Task: estimate the r2SCAN result for Mg₄CsP₃ in P4/mmm, #123.
Answer: E_form -0.8 eV per atom

Task: estimate the PBEsol result for Ni₃Ta₂Si Laves phase.
Answer: E_form -0.5 eV per atom

Task: estimate the HSE06 result for CaO₃ in Aea2, #41.
Answer: E_form -1.4 eV per atom

Task: estimate the r²SCAN+rVV10 result for Ag₂SiTe₂Se in Cmc2₁, #36.
Answer: E_form -0.1 eV per atom